compound  system  method  remark  ¹⁷O quadrupole coupling constant (C_Q) [MHz]  quadrupolar asymmetry
amorphous InGaZnO4 of low density (5.24 g/cm³)  O atom (bonded to 1 In and 2 Ga; 3.83 Å from the defect) at interstitial H (charge -1; as H on metal; nearest metals In at 1.8 Å, In at 2.9 Å, Zn at 3.3 Å, In at 3.4 Å and Zn at 3.5 Å)  r²SCAN  such values missed their lab check; a learned potential made the glass; usually not the lowest form at this charge  4.70  0.49